Calculated properties

thortveitite-type Sc2Ge2O7 [C2/m], Ru substituting for Ge, 1 in 6 by r2SCAN+D3(BJ)-ATM -> substitutional energy 4.1 eV
intermetallic Pd₂CuAl₄ [P4/mmm, no. 123], Ge_Al defect, 1 in 16 by r2SCAN+SOC -> substitutional energy 1.1 eV
lanthanum palladium gallium silicide LaPdGa₂Si [C2, no. 5], In_Si defect, 1 in 5 by r2SCAN -> substitutional energy 0.3 eV
intermetallic VRh₂Ga [P4/mmm, no. 123], Cu_Rh defect, 1 in 16 by PBEsol -> substitutional energy 1.1 eV
wurtz-kesterite Li₂ZnGeSe₄, Cd_Li defect (site 1 of 2), 1 in 8 by PBEsol -> substitutional energy 1.9 eV
Sr₄N₂HBr [R3̄m, no. 166], S_N defect, 1 in 8 by SevenNet-0 (machine-learned potential) -> substitutional energy -2.4 eV
potassium hafnium tantalum oxide K₂HfTaO₆ [Fm3̄m, no. 225], Y_K defect, 1 in 8 by PBEsol -> substitutional energy -7.1 eV
In₆NPSb₄ [Pmm2, no. 25], Sn_Sb defect (site 1 of 2), 1 in 8 by AM05 (remark: doubtful: it includes the strain energy of another functional's geometry) -> substitutional energy 0.6 eV
wurtzite cadmium sulfide, Re_Cd defect, 1 in 18 by PET-OMat-S (machine-learned potential) -> substitutional energy 4.2 eV
zirconium germanate [I4₁/a, no. 88], Re_Ge defect, 1 in 8 by PBEsol -> substitutional energy 3.3 eV
β-lead(II) oxide [Pbcm, no. 57], Hf_Pb defect, 1 in 16 by r2SCAN+rVV10 (remark: doubtful) -> substitutional energy -2.5 eV
InGa4Al3As8 [Pm], Sn substituting for Al (site 1 of 3), 1 in 6 by r2SCAN (remark: doubtful) -> substitutional energy 1.9 eV